First-principles data

ZnNa₄As₂ (space group R3̄m)
functional: r2SCAN+rVV10
electron mass (in the ab plane): 0.22 m_e
electron mass (along c): 0.17 m_e

ThCaLi₂Te₄ (space group P2/m)
functional: r2SCAN+rVV10
electron mass (along b): 0.41 m_e
electron mass (along [101]): 0.42 m_e
electron mass (at 2° from [10−1]): 3.4 m_e

C15H19BBr2Fe (space group P-1)
functional: r2SCAN+rVV10
electron mass (at 7° from a): 2.1 m_e
electron mass (at 7° from [011]): 9.7 m_e
electron mass (at 21° from [01−1]): 10 m_e

jokokuite (MnSO₄·5H₂O)
functional: r2SCAN+U+rVV10
electron mass (at 6° from the normal to the ab plane): 0.52 m_e
electron mass (across that direction): 0.50 m_e

CoAg₂Br₄ (space group I4̄2m)
functional: r2SCAN+U+rVV10
electron mass (in the ab plane): 0.54 m_e
electron mass (along c): 0.65 m_e

Ga₂MgGeN₄ (space group I4̄2m)
functional: DFT-r2SCAN
electron mass (in the ab plane): 0.22 m_e
electron mass (along c): 0.21 m_e

Li₆Ac₂O₇ (space group P1̄)
functional: DFT-r2SCAN
electron mass (at 12° from [11−1]): 0.80 m_e
electron mass (at 12° from [011]): 1.6 m_e
electron mass (at 16° from [1−11]): 5.8 m_e

UCeBa₂O₆ (space group C2/m)
functional: r2SCAN+U
electron mass (along b): 2.3 m_e
electron mass (at 12° from a): 2.4 m_e
electron mass (at 12° from the normal to the ab plane): 3.0 m_e

CsLiNd2S4 (space group Cmcm)
functional: r2SCAN+rVV10
electron mass (along a): 0.30 m_e
electron mass (along b): 0.85 m_e
electron mass (along c): 1.6 m_e

AgYLa₂S₅ (space group Cmc2₁)
functional: DFT-r2SCAN
electron mass (along a): 0.51 m_e
electron mass (along c): 0.67 m_e
electron mass (along b): 1.9 m_e

KCrO3Cl (space group P21/c)
functional: DFT-r2SCAN
electron mass (along b): 7.5 m_e
electron mass (at 17° from the normal to the ab plane): 17 m_e
electron mass (at 17° from a): 20 m_e

Co₂Bi₁₁O₂₀ (space group P1)
functional: r2SCAN+U
electron mass (at 16° from b): 5.3 m_e
electron mass (at 18° from the normal to the bc plane): 8.0 m_e
electron mass (at 18° from [10−1]): 12 m_e

NbCr₂Sr₃O₉ (space group P3̄m1)
functional: r2SCAN+U
electron mass (in the ab plane): 8.2 m_e
electron mass (along c): 3.4 m_e

Rh₃NaCs₂F₁₂ (space group R3̄m)
functional: DFT-r2SCAN
electron mass (in the ab plane): 3.2 m_e

gratonite Pb₉As₄S₁₅
functional: r2SCAN+rVV10
electron mass (in the ab plane): 1.2 m_e
electron mass (along c): 1.3 m_e

HgAgKBr₆ (space group P1)
functional: r2SCAN+rVV10
electron mass (at 19° from [11−1]): 0.76 m_e
electron mass (at 20° from b): 3.0 m_e
electron mass (at 28° from [101]): 7.8 m_e

titanium niobate (space group P1)
functional: DFT-r2SCAN
electron mass (along a): 0.52 m_e
electron mass (at 11° from the normal to the ac plane): 1.4 m_e
electron mass (at 15° from c): 2.5 m_e

vanadium dioxide fluoride (space group P2₁2₁2₁)
functional: DFT-r2SCAN
electron mass (along b): 0.86 m_e

NaGeVSe3 (space group P21/m)
functional: r2SCAN+rVV10
electron mass (along b): 4.0 m_e
electron mass (at 6° from the normal to the ab plane): 4.2 m_e
electron mass (at 6° from a): 9.4 m_e

ZnSnF4 (space group P1)
functional: DFT-r2SCAN
electron mass (at 4° from [1−1−1]): 0.74 m_e
electron mass (at 17° from [101]): 1.1 m_e
electron mass (at 20° from [110]): 1.7 m_e

C₉H₆N₂O₂S (space group P1̄)
functional: r2SCAN+rVV10
electron mass (at 12° from [1−11]): 1.6 m_e
electron mass (at 19° from the normal to the ac plane): 3.2 m_e
electron mass (at 22° from a): 40 m_e

Ga2AlN3 (space group Imm2)
functional: DFT-r2SCAN
electron mass (along a): 0.23 m_e
electron mass (along b): 0.24 m_e
electron mass (along c): 0.24 m_e

InCl2 (space group Pnna)
functional: r2SCAN+rVV10
electron mass (along b): 0.92 m_e
electron mass (along a): 0.92 m_e
electron mass (along c): 1.6 m_e

ordered Sr₀.₅Ca₀.₅AgBr₃ (space group R3)
functional: r2SCAN+rVV10
electron mass (in the ab plane): 0.37 m_e
electron mass (along c): 0.34 m_e

VCr₂Se₄ (space group C2/m)
functional: DFT-r2SCAN
electron mass (along b): 1.1 m_e
electron mass (at 27° from the normal to the ab plane): 1.4 m_e
electron mass (at 8° from [10−1]): 3.3 m_e

lead orthoarsenate (space group P2₁/c)
functional: DFT-r2SCAN
electron mass (along b): 0.95 m_e
electron mass (at 11° from c): 3.0 m_e
electron mass (at 11° from the normal to the bc plane): 5.9 m_e

C₁₈H₂₆N₂O₁₀P₂ (space group P1̄)
functional: r2SCAN+rVV10
electron mass (at 15° from [1−10]): 2.3 m_e
electron mass (at 11° from [101]): 4.5 m_e
electron mass (at 19° from [11−1]): 5.2 m_e

CuPrSrSe₂S (space group Cmcm)
functional: DFT-r2SCAN
electron mass (along a): 0.35 m_e
electron mass (along b): 0.87 m_e
electron mass (along c): 0.97 m_e

Ag2PdBr8 (space group C2/m)
functional: r2SCAN+rVV10
electron mass (at 24° from [101]): 0.81 m_e
electron mass (at 3° from [10−1]): 3.2 m_e
electron mass (along b): 4.1 m_e

Tl3YCl6 (space group C2)
functional: r2SCAN+rVV10
electron mass (at 10° from [10−1]): 0.72 m_e
electron mass (along b): 0.89 m_e
electron mass (at 3° from [101]): 0.95 m_e

Rb₂GeOSe₂ (space group C2/m)
functional: r2SCAN+rVV10
electron mass (at 18° from a): 0.29 m_e
electron mass (at 18° from the normal to the ab plane): 0.37 m_e
electron mass (along b): 0.65 m_e

NpTm₃Tl₃S₈ (space group R3̄m)
functional: r2SCAN+rVV10
electron mass (in the ab plane): 2.9 m_e